{"formula": "Heusler Ni₂TaGa (110)", "case": "spin polarisation off", "xc": "DFT (r2SCAN)", "E_surf [J/m²]": 2.09}
{"formula": "Rb4SnCl6", "sg": "R-3c", "xc": "r2SCAN+rVV10", "mean atomic volume [Å³ per atom]": 32.4}
{"formula": "h-yttrium indium oxide (101̄0)", "xc": "r2SCAN+rVV10", "E_surf [J/m²]": 1.41}
{"formula": "ZnNiGe2O6", "sg": "C2/c", "xc": "hybrid DFT (HSE06)", "mean atomic volume [Å³ per atom]": 11.1}
{"formula": "hexagonal Ta₂W₃N₆", "sg": "P6₃/mcm", "xc": "DFT (r2SCAN)", "mean atomic volume [Å³ per atom]": 10.9}
{"formula": "TmPt3Si2", "sg": "C2/m", "xc": "DFT (r2SCAN)", "heat of formation [eV/atom]": -1.10}
{"formula": "trigonal HgAs₂", "sg": "P3̄m1", "case": "spin polarisation off", "xc": "r2SCAN+rVV10", "mean atomic volume [Å³ per atom]": 26.9}
{"formula": "tetragonal tetrasulfur dinitride", "sg": "P4₂nm", "xc": "hybrid DFT (HSE06)", "calculated bandgap [eV]": 2.12}
{"formula": "LaSnO", "sg": "Cmcm", "xc": "DFT (r2SCAN)", "mean atomic volume [Å³ per atom]": 24.1}
{"formula": "tetragonal perovskite barium titanate (210)", "case": "against: Si", "xc": "r2SCAN+rVV10", "semi-local DFT ionization potential (IP) [eV]": 5.29, "EA (semi-local DFT) [eV]": 3.06, "expt.": "BaTiO3 (P4mm): electron affinity = 3.82 eV"}
{"formula": "Ti2Ni21B6", "sg": "Fm-3m", "case": "(100) surface", "xc": "DFT (r2SCAN)", "E_surf [J/m²]": 2.80}
{"formula": "tetragonal ordered HgTe₀.₈Se₀.₂", "sg": "I4̄", "xc": "r2SCAN+rVV10", "heat of formation [eV/atom]": -0.17}
{"formula": "B2 ScAl", "sg": "Pm3̄m", "xc": "DFT (r2SCAN)", "heat of formation [eV/atom]": -0.47}
{"formula": "orthorhombic Sr₂HgS₃", "sg": "Fdd2", "xc": "DFT (r2SCAN)", "rigidity modulus [GPa]": 21, "elastic modulus (E) [GPa]": 53}
{"formula": "hexagonal SrNi₂Al₉ (0001)", "sg": "P6/mmm", "case": "spin polarisation off", "xc": "DFT (r2SCAN)", "E_surf [J/m²]": 1.15}
{"formula": "tetragonal ordered ZnTe₀.₂Se₀.₈", "sg": "I4̄m2", "xc": "hybrid DFT (HSE06)", "calculated smallest direct band-gap energy E_g,dir [eV]": 2.11, "calculated E_gap with SO coupling [eV]": 1.88}
{"formula": "AgBe35O36", "sg": "Cm", "xc": "DFT (r2SCAN)", "density ρ [g cm⁻³]": 3.27, "formation energy ΔE_cp relative to the most competing phases [meV per atom]": 59, "cohesive energy per atom [eV/atom]": 6.15}
{"formula": "Y3MnNi8", "sg": "R3m", "xc": "DFT (r2SCAN)", "mean E_vac for a set of vacancies [eV]": 0.95}
{"formula": "W2Si", "sg": "I4/mcm", "case": "(211) surface, slab: large", "xc": "the study of adsorption in BEEF-vdW (on RPBE's structures)", "σ_BEEF-vdW(ΔE_ads(H)) [eV]": 0.07}
{"formula": "Sc3ZrO6", "sg": "P21/m", "xc": "DFT (r2SCAN)", "bulk modulus [GPa]": 200}
{"formula": "triclinic Hf₁₅AuC₈N₈", "sg": "P1", "xc": "DFT (r2SCAN)", "mean atomic volume [Å³ per atom]": 12.2}
{"formula": "Cu2MgGeSe4", "sg": "I-42m", "xc": "DFT (r2SCAN)", "mean atomic volume [Å³ per atom]": 22.6}
{"formula": "tetragonal BaAl₄", "sg": "I4/mmm", "xc": "DFT (r2SCAN)", "heat of formation [eV/atom]": -0.28, "expt.": "formation enthalpy = -28 kcal/mol (298 K)"}
{"formula": "monoclinic AuRhTe₄", "sg": "C2/m", "xc": "r2SCAN+rVV10", "bulk modulus [GPa]": 55}